DFT results

Pd4Pt5Ge4 [I4/m, No. 87] / r²SCAN / intraband plasma frequency 3.74 eV / r.m.s. Fermi speed 4.59 ×10⁵ m/s / resistivity–mean free path product (ρλ) 17.8 ×10⁻¹⁶ Ω m² / minimum plasma frequency 3.51 eV / largest intraband plasma frequency 4.17 eV / ρλ along the most favorable axis 15.1 ×10⁻¹⁶ Ω m²